Calculations on Y6ScMg5 [Immm] with r2SCAN yield an elastic constant C$_{44}$ of 40.7 GPa, an elastic constant C$_{55}$ of 8.6 GPa and an elastic constant C$_{66}$ of 41.4 GPa. Calculations on LaB$_{2}$C [No. 55] with r2SCAN yield a CIELAB lightness L* of 69, an a* value of -1, a CIELAB yellow-blue coordinate b* of 5 and a chroma (C*$_{ab}$) of 6. With r²SCAN+rVV10, we obtain for C$_{14}$H$_{16}$Cl$_{2}$GaNP$_{2}$S$_{2}$ [No. 2] an average volume per atom of 12 Å^3/atom. Calculations on Zr$_{2}$Rh$_{5}$Ir [No. 55] with r2SCAN yield an average volume of zirconium atoms by Bader partitioning of 11.6 Å^3, an average volume of rhodium atoms by Bader partitioning of 16.1 Å^3 and an average volume of iridium atoms by Bader partitioning of 18.1 Å^3. With r2SCAN, we obtain for La$_{3}$Sn [No. 221] an ε′(633 nm) of -7.9 and an imaginary part of the relative permittivity at 633 nm of 20. Calculations on Na$_{8}$SnSb$_{4}$ [No. 227] with r²SCAN+rVV10 yield a DOS-weighted average of E − E$_{VBM}$ over occupied Sb 5p states of -1.15 eV. Calculations on K$_{2}$Pa$_{2}$NpSe$_{6}$ [No. 12] with r²SCAN+rVV10 yield a ΔE to next VB (same spin) of 0.03 eV. Calculations on Y$_{5}$Au$_{4}$In [No. 123] with r2SCAN yield a calculated band gap E$_{g}$ of 0.0 eV. With r2SCAN, we obtain for PrCd2 [P6/mmm] an imaginary dielectric function ε$_{2}$ (interband only) at 0.5 eV of 25, an imaginary dielectric function ε$_{2}$ (interband only) at 0.75 eV of 31, an imaginary dielectric function ε$_{2}$ (interband only) at 1 eV of 30, an imaginary dielectric function ε$_{2}$ (interband only) at 1.25 eV of 24, an imaginary dielectric function ε$_{2}$ (interband only) at 1.5 eV of 27 and an imaginary dielectric function ε$_{2}$ (interband only) at 2 eV of 11. With r²SCAN+rVV10 shifted to the HSE06 gap, we obtain for KTmMgBr$_{6}$ [No. 163] a n$_{∞}$ of 1.76, an ion-clamped dielectric constant of 3.10, a RI at 589 nm of 1.79, a double refraction at long wavelengths of 0.017, a birefringence at 589 nm of 0.020 and a V$_{d}$ of 34. Calculations on Al$_{5}$P$_{3}$Se$_{3}$ [No. 25] with r2SCAN yield a bulk-to-shear modulus ratio of 1.75, a longitudinal wave velocity of 5.86 km/s, a shear wave velocity of 3.34 km/s, a mean sound velocity v$_{m}$ of 3.71 km/s, a Debye temperature of 391 K and a minimum lattice thermal conductivity κ$_{min}$ of 0.87 W/(m K). Calculations on Ca$_{6}$Ag$_{5}$ [No. 71] with r2SCAN yield a formation energy from the elements of -0.2 eV per atom.